DFT results

compound & symmetry & system & theory & theoretical band-gap energy [eV] \\
\hline
Ni2AgCu5 & Pmm2, No. 25 & -2% [100] uniaxial strain & LDA & 0.00 \\